Formula & Space group & Functional & Remark & net magnetic moment μ [Bohr magnetons per atom] \\
\hline
LiAg7Cr8Zr8S32 & Fmm2 & DFT (r2SCAN) & - & 0.00 \\
LaFe3Al2 & Cmmm & DFT (r2SCAN) & - & 1.24 \\
Zr$_{6}$CO$_{2}$ & P-31m & DFT (r2SCAN) & - & 0.00 \\
Sb$_{2}$TeS$_{2}$ & Pnma & r2SCAN+rVV10 & - & 0.00 \\
LiTlMgSe$_{3}$ & Cm & r2SCAN+rVV10 & - & 0.00 \\
Pb$_{2}$PtO$_{4}$ & Pbam & r2SCAN+rVV10 & - & 0.00 \\
Si$_{8}$Te$_{7}$Se & R3m & r2SCAN+rVV10 & - & 0.00 \\
Magnéli phase V$_{5}$O$_{9}$ & P-1 & r2SCAN+U & - & 0.50 \\
TiGa2Al & P4/mmm & DFT (r2SCAN) & - & 0.00 \\
Ti5Mo & P-1 & DFT (r2SCAN) & - & 0.00 \\
Ho$_{3}$Ni$_{6}$Ga$_{2}$ & Im-3m & DFT (r2SCAN) & 4f moments left out & 0.00 \\
Li17IrTa18O36 & P-3m1 & DFT (r2SCAN) & - & 0.00 \\
SrCuZn(PO$_{4}$)$_{2}$ & P-1 & DFT (r2SCAN) & the magnetic order is undecided & 0.00 \\
La2MgPd2 & P4/mbm & DFT (r2SCAN) & - & 0.00 \\
Ba$_{6}$Fe$_{8}$S$_{15}$ & I4/m & r2SCAN+rVV10 & - & 0.00 \\
ZrNbC & Pnma & DFT (r2SCAN) & - & 0.00 \\
BiCuOS & P4/nmm & hybrid DFT (HSE06) & - & 0.00 \\
La5Cu4As4O4Cl2 & I4/mmm & DFT (r2SCAN) & - & 0.00 \\
ThSnPo & P4/nmm & DFT (r2SCAN) & - & 0.00 \\
NdBiO4 & C2/c & DFT (r2SCAN) & 4f moments left out & 0.00 \\
La3Nb8O24 & Pmm2 & DFT (r2SCAN) & - & 0.00 \\
MgIn$_{2}$Te$_{2}$S$_{2}$ & R-3m & HSE06+D3 & - & 0.00 \\
Sc7Ga2Te2 & Imm2 & DFT-PBEsol & - & 0.00 \\
LiCuO & I4/mmm & hybrid DFT (HSE06) & - & 0.00 \\